First-principles data

Calculations on a W dopant on a B site (WB) in h-boron nitride with DD-RSH-CAM (remark: a charge may not be stable) yield a highest stable defect charge state of 3 e. Calculations on the reaction AlHI* → AlI* + H* on Mo(110) with harmonic transition-state theory on RPBE//rev-vdW-DF2 (remark: an adsorbate has partly split) yield a log10 of the rate constant of the forward reaction in s⁻¹ at 200 °C of 12.9, a log10 of the rate constant of the forward reaction in s⁻¹ at 300 °C of 12.9 and a log10 of the rate constant of the forward reaction in s⁻¹ at 400 °C of 12.9. With rev-vdW-DF2, we obtain for the surface reaction HCl(ads) → Cl(ads) + H(ads) on Al/Ni-terminated NiAl(110) a Cl-H separation at the saddle point for the dissociating bond of 1.49 Å, an imaginary frequency of the transition state (magnitude, rigid slab) of 413 cm⁻¹, a net Bader charge of the adsorbate at the transition state of -0.33 e and a zero-point energy contribution to the forward activation barrier of -0.09 eV. With r²SCAN-D4//ωB97X-D3(BJ), we obtain for the gas-phase dissociative ionization e⁻ + BH(NHMe)2 → B(NHMe)2 + H⁺ + 2 e⁻ (remark: not checked against measurements) a 0 K thermochemical limit for the reaction of 17.95 eV. Calculations on a vanadium interstitial in silicon (charge 0, spin 5/2, about Td symmetry, nucleus: Si with 4 Si at 2.36 Å, 6.09 Å from the atom with the most spin, mean of 24 alike) with DD-PBE0 on HSE06 geometries (remark: the ground state is unsure; the isotropic part lacks core polarization) yield an isotropic HFCC of ²⁹Si of -2.53 MHz and a silicon-29 dipolar hyperfine coupling constant (A∥ − A<sub>iso</sub>)/2 of -0.15 MHz. Calculations on a vacancy on the Hf sublattice (VHf) in hafnium silicate in #141 (μ<sub>tot</sub>(q = -3) = 1 μB, μ<sub>tot</sub>(q = -4) = 0 μB) with r²SCAN (remark: one charge is never the lowest (negative U); less sure for a partly filled level; such energies were too low in their lab check) yield a classical (Franck-Condon) emission energy for radiative electron capture at charge -3 of 4.12 eV, a vertical excitation energy from the defect level to the CBM, initial charge state -4 of 5.19 eV, a vertical photoluminescence energy for hole capture at charge -4 of 0.80 eV and a vertical photoionization energy for hole emission from charge state -3 of 1.88 eV. Calculations on wurtzite GaN doped with 16.7% Sc on the cation sites, with the dopants aligned in continuous columns along the c axis (fully relaxed Ga<sub>40</sub>Sc<sub>8</sub>N<sub>48</sub> supercell, single-domain) with GGA-PBEsol (remark: the same calculation in r2SCAN+rVV10 missed its lab check) yield a piezoelectric coefficient d<sub>33</sub> of 5.6 pm/V, a piezoelectric coefficient d<sub>31</sub> of -2.5 pm/V, a piezoelectric coefficient d<sub>15</sub> of -3.5 pm/V and a d33,f (clamped film, along c) of 3.86 pm/V. With r²SCAN, we obtain for molecular O<sub>2</sub> at an interstitial site in a-Ga-Zn-O (Ga:Zn atomic ratio 1:2) (charge state 0, triplet O<sub>2</sub>, neither O atom bonded to a metal) (remark: a learned potential made the glass) an O–O bond distance of 1.208 Å, a highest harmonic wavenumber of the defect with the host atoms frozen of 1581 cm⁻¹ and a mean Bader charge on those oxygen atoms of -0.03 e. Calculations on cyclo[C(C(C)(CH))CCC(CH<sub>3</sub>)(O)CHCH]_ad → cyclo[C(C(C)<sub>2</sub>)CCC(CH<sub>3</sub>)(O)CHCH]_ad + H_ad on the (10-11) surface of Ru with optB88-vdW//rev-vdW-DF2 (remark: the same calculation in rev-vdW-DF2 missed its lab check) yield an E<sub>TS</sub> − E<sub>IS</sub>, with the adsorbed reactant as initial state of 1.04 eV. With HSE06 (relaxed in HSE06), we obtain for O interstitial defect in a low-density amorphous InGaZnO<sub>4</sub> network (4.75 g cm⁻³) (at a site where it rests at charge 0 as a peroxide ion, with O bonded to Ga at 1.90 Å, In at 2.28 Å, and O bonded to Zn at 2.15 Å, In at 2.25 Å, In at 2.26 Å) (remark: a learned potential made the glass; not checked against measurements, and a related check on crystals missed; one site in one model) a (0/-1) charge transition level below the CBM of 0.76 eV and an acceptor ionization energy (0/-1) of 1.87 eV. With r²SCAN+rVV10, we obtain for a free-standing (101) film of 5 cation layers cut from tetragonal (P42/nmc) HfO2 (indexed on a 3.6 × 3.6 × 5.2 Å cell, 1×2 cell, bare) (remark: not checked against measurements) a bulk energy of the parent phase with respect to monoclinic P21/c bulk of 127.8 meV per cation. With r²SCAN, we obtain for an O atom (bonded to 3 In and 1 Zn; to 2 In and 1 Zn without the defect; 2.52 Å from the defect) at an O vacancy holding one H (charge -1; as H on metal; the missing O was bonded to 3 In and 1 Zn; nearest metals In at 2.0 Å, In at 2.1 Å, Zn at 2.3 Å, In at 2.5 Å and Zn at 3.3 Å) in amorphous In-Ga-Zn oxide (In:Ga:Zn = 2:1:1) (remark: not checked against measurements; a learned potential made the glass; it may ionize in a larger cell; metals trap two of the electrons, and in HSE06 such forms are almost never as stable as charge +1; includes a lasting rearrangement of the glass; without the cell's charged background, about 0.2 eV higher per unit of positive charge; with the core hole its sign may differ) an initial-state chemical shift of the O 1s binding energy from its mean in the defect-free film of -0.23 eV and an O 1s binding energy shift without final-state effects, relative to the same atom in the absence of the defect of -0.21 eV.